Ca2MnSbO6 in C2/m, +1.2% shear strain between [001] and [010] by DFT-PBEsol (remark: not the ground state) => computed energy gap 0.23 eV
HfSi in Fm-3m by rSCAN => computed energy gap 0.00 eV
rhombohedral KAcCl4 in R-3m by DFT-HSE06 => computed energy gap 6.65 eV
trigonal B4P3As in P3m1, strained +2.4% in shear between [11-20] and [1-100] by GLLB-SC => computed energy gap 0.95 eV
Mg2SnHg2S5 in R3m, at 8 GPa by DFT-HSE06 => computed energy gap 0.00 eV
orthorhombic NaTi2O4 in Pnma by AM05 => computed energy gap 0.00 eV
monoclinic SbAlI6 in C2/m by GW (G0W0@r²SCAN) => computed energy gap 3.65 eV
AgAlHfSe4 in I-4 by HSE03 => computed energy gap 2.46 eV
triclinic C10H14N4NiO10 in P-1 by HSEsol => computed energy gap 4.05 eV
V4W4Sn in Imm2, at 4 GPa by DFT-PBEsol => computed energy gap 0.00 eV
rhombohedral Rh4CuAl3 in R-3m, +0.5% uniaxial strain parallel to [1-100] by SG4 => computed energy gap 0.00 eV
MgZn3S3Te in P3m1, +6.75% shear strain between [0001] and [1-100] by DFT (LDA) => computed energy gap 0.40 eV
tetragonal LaIrFeB2 in I-4m2, fixed ScIrFeB2 cell by DFT-HSE06 => computed energy gap 0.00 eV
tetragonal CaAgAsS4 in I-4, I-4 ordering, 78% unlike pairs by DFT-HSE06 (remark: doubtful: the cells may differ in a second way, such as a distortion that only some of them made, so their differences needn't come from the stated change) => computed energy gap 2.24 eV
TiZr3Co4 in Pmmm by SCAN => computed energy gap 0.00 eV
trigonal ordered Ga0.875Al0.125Se0.625S0.375 in P3m1, strained +2.25% in shear between [1-100] and [11-20] by DFT (LDA) => computed energy gap 1.13 eV